Computed values

Compound, Symmetry, Case, Theory, Remark, Result
polar orthorhombic (Pca21) ZrO2 with Y on 12.5% of the cation sites and W on 6.25% of the cation sites, -, "cell and ions relaxed to zero stress, single Zr26Y4W2O64 SQS cell", r²SCAN+rVV10, -, effective coordination number of O 3.2; mean bond length of O 2.128 Å
Pt3Ga, P4/mbm, crystal structure from r2SCAN, LAK + Boltzmann transport with a constant mean free path, the same calculation in r2SCAN missed its lab check; the mean Hall coefficient's sign depends on the scattering that is assumed, ordinary weak-field Hall coefficient at 295 K (negative if electron-like) (field along a) -2.07 ×10⁻¹⁰ m³/C; ordinary weak-field Hall coefficient at 295 K (negative if electron-like) (field along c) 0.205 ×10⁻¹⁰ m³/C; ordinary weak-field Hall coefficient at 295 K (negative if electron-like) (averaged over directions) -1.31 ×10⁻¹⁰ m³/C
"Mo(CO)6 on dried a-SiO2, free OH density 1.4 × 10¹⁴ cm⁻², with strained, exposed Si", -, "coverage 0.69 × 10¹⁴ cm⁻², molecular state", RPA+rSE@PBEsol//r²SCAN+rVV10, "not checked against measurements; one small patch, and a learned potential made the glass; the surface is metastable, as it has a lower form", adsorption energy (negative if bound) -0.61 eV
the gas-phase dissociative ionization e⁻ + CF3OCH3 → CF3OCH2 + H⁺ + 2 e⁻, -, parent molecule: methyl trifluoromethyl ether, ωB97M-V//ωB97X-D3(BJ), -, thermochemical threshold energy at 0 K 17.71 eV
gas-phase reaction MoOF4 + SiH3OH → MoO(OSiH3)F3 + HF, -, "second reactant: a molecular model of a lone silanol, in its smallest model; surface modeled: silica", transition-state theory with Eckart tunneling on PBE0-D3(BJ)//ωB97X-D3(BJ), not checked against measurements, "log10 of the rate constant in cm³ molecule⁻¹ s⁻¹ (100 °C, high-pressure limit) -16.2; log10 of the rate constant in cm³ molecule⁻¹ s⁻¹ (200 °C, high-pressure limit) -15.8; log10 of the rate constant in cm³ molecule⁻¹ s⁻¹ (300 °C, high-pressure limit) -15.5; log10 of the rate constant in cm³ molecule⁻¹ s⁻¹ (400 °C, high-pressure limit) -15.3"
wurtzite AlN, P6_3mc, "substitutional Cl on the N site, isotropic average, charge-neutral defect, Cl displaced from the lattice site after relaxation", PBEsol (partly with r²SCAN force constants) + T-matrix and Boltzmann transport, the same calculation in r2SCAN missed its lab check; the change in the bonds probably reaches beyond the atoms calculated, lattice thermal conductivity at 300 K (1e17 defects/cm³) 310 W/(m K); lattice thermal conductivity at 300 K (1e18 defects/cm³) 291 W/(m K); lattice thermal conductivity at 300 K (1e19 defects/cm³) 212 W/(m K); lattice thermal conductivity at 300 K (1e20 defects/cm³) 83.7 W/(m K)
CsCl-type NiAl(110) / 4 atomic planes of Mo2N (fcc metal with ordered N in half of its octahedral holes)(001) / CsCl-type NiAl(110) junction, -, "stacking sequence from the bottom, 3:2:3 surface-cell match, coherency strain at most 3.2%, relative azimuthal rotation of close-packed rows between neighbours 11° then 11°", r2SCAN, an idealized interface, interlayer spacing (between the Mo2N and the upper NiAl) 2.32 Å; shortest N-Al distance (between the Mo2N and the upper NiAl) 2.07 Å; shortest N-Ni distance (between the Mo2N and the upper NiAl) 3.26 Å; shortest Mo-Al distance (between the Mo2N and the upper NiAl) 2.66 Å; shortest Mo-Ni distance (between the Mo2N and the upper NiAl) 2.58 Å
CuAl2, I4/mcm, "(101) face, outer planes as cut: Al/Al/Cu/Al at depths of 0.0/1.2/1.5/1.9 Å, axes: 6.0 × 6.0 × 4.9 Å", RPBE//rev-vdW-DF2, not checked against measurements, surface energy (at mid-range chemical potentials) 0.9 J/m2
gas-phase reaction NbMe5 + H2O → NbMe4(OH) + CH4, -, -, transition-state theory on r²SCAN-D4//PBE0-D3(BJ), not checked against measurements; the barrier from the reactants' complex may be much higher, log10 of the rate per molecule in s⁻¹ under 100 Pa of the co-reactant (200 °C) 1.0; log10 of the rate per molecule in s⁻¹ under 100 Pa of the co-reactant (300 °C) 1.2; log10 of the rate per molecule in s⁻¹ under 100 Pa of the co-reactant (400 °C) 1.4
the second intermediate in the aqueous cleavage of the Si-O bond of SiF3-OSiH3 (a cluster model of SiO2) by HF with H3O⁺, -, "3 further explicit waters, etchant at 1 mol/L, its parts already together, associative path; at this point: adduct", B3LYP-D4/C-PCM, -, Si-O distance (bond to the leaving group) 1.863 Å
"Si(100)-(2×1):H,NH2 (one of each per dimer, NH2 at the same end of every dimer in a row)", -, "band of the symmetric N-H stretch of weakly hydrogen-bonded NH2 bonded to Si (one mode per cell) at the reacting site after the step N-H* + SiMe3(NMe2) → N-SiMe3* + HNMe2, supercell cross-section 1.2 nm²", PBEsol, the product may have lower forms, harmonic wavenumber 3386 cm-1
clean W(110) surface, -, "bis(cyclopentadienyl)dihydridomolybdenum adsorbed on a full inhibitor layer of aniline (bound by aniline → C6H6N* + ½ H2; 2.0 per nm²), less one molecule per cell,, simulation cell cross-section 1.48 nm²", transition-state theory on optB88-vdW//r²SCAN+rVV10, not checked against measurements; with estimated vibrations, Arrhenius activation energy of molecular desorption (250 °C) 4.04 eV; log10 of the rate constant of molecular desorption in s⁻¹ (150 °C) -30.3; log10 of the rate constant of molecular desorption in s⁻¹ (250 °C) -21.0; log10 of the rate constant of molecular desorption in s⁻¹ (350 °C) -14.8
polar o-phase (Pca21) ZrO2 (001) film with 6 layers of metal ions and vacuum on both sides, -, "[001] polar axis, two-sided NH3 adsorption, 2 per side per 27 Å² cell, sides defined by the as-cut polarization", one-shot HSE06 on r²SCAN+rVV10 orbitals and geometries, not checked against measurements, energy of the crystal that it was cut from relative to the bulk monoclinic (P21/c) phase 62.4 meV per cation
"Te-doped Ge (Fd-3m, 8.1×10²⁰ cm⁻³, 1.85 at.% substitutional Te)", -, "neutral dopants in a periodic supercell, undoped r2SCAN lattice parameters, without SOC, CBM taken at L", LAK on r²SCAN geometries, not checked against measurements, shift on doping of the lowest level into which the conduction band edge splits -0.199 eV; spectral weight of the lowest level into which the conduction band edge splits 82 %; shift on doping of the second-lowest level into which the conduction band edge splits 0.318 eV; spectral weight of the second-lowest level into which the conduction band edge splits 16 %
gas-phase reaction Ir(acac)3 → Ir(acac)2 + acac, -, acac: acetylacetonato, ωB97M(2)//PBE0-D3(BJ), not checked against measurements, bond dissociation enthalpy at 298 K 330.1 kJ/mol
low-density a-InGaZnO4 (ρ = 5.53 g/cm³), -, "Zn atom (neighbours O at 1.93, 1.96, 1.99 and 2.11 Å; H at 1.72 Å; nearest metal Ga at 2.67 Å; 1.72 Å from the defect) at interstitial H (charge 0; as H on metal; nearest metals Zn at 1.7 Å, Zn at 1.7 Å, Ga at 3.0 Å, Zn at 3.3 Å and In at 3.4 Å)", r2SCAN, a learned potential made the glass; the structure isn't a minimum in HSE06; this form is never the stable one in HSE06, net s spin on the atom (in its PAW sphere) -0.009 electrons; net p spin on the atom (in its PAW sphere) 0.002 electrons; net d spin on the atom (in its PAW sphere) 0.080 electrons